Computed values

When triclinic EuH6S4O16 [P-1] is calculated with r2SCAN+U, the mean field temperature is 0.68 K, the Curie Weiss temperature is 0.68 K and the magnon bandwidth is 0.10 meV.

When tetragonal Cu3Rb4Br10 [I4/mmm] is calculated with r2SCAN, the mean field temperature is 34 K and the Curie Weiss temperature is 34 K.

We ran r2SCAN on cubic Pt2Fe2O7 [Fd-3m] and found that its mean field temperature is 116 K, its Curie Weiss temperature is -293 K and its magnon bandwidth is 23 meV.

We ran r2SCAN+U on trigonal Eu2CN2F2 [P-3m1] and found that its mean field temperature is 5.5 K and its Curie Weiss temperature is 5.5 K.

We ran r2SCAN on orthorhombic FeBiBa2Se5 [Pnma] and found that its mean field temperature is 54 K, its magnon bandwidth is 6.5 meV and its fastest magnon speed is 2.9 km/s.

When hexagonal GaNiLa3S7 [P63] is calculated with r2SCAN, the mean field temperature is 117 K and the Curie Weiss temperature is -116 K.

When monoclinic Fe6O7F5 [Pm] is calculated with r2SCAN, the mean field temperature is 875 K.

We ran r2SCAN on tetragonal Zn3CrZr4 [P4/mmm] and found that its mean field temperature is 470 K and its Curie Weiss temperature is 468 K.

We ran r2SCAN on trigonal IrLaCaO6 [P-31c] and found that its mean field temperature is 108 K and its Curie Weiss temperature is 107 K.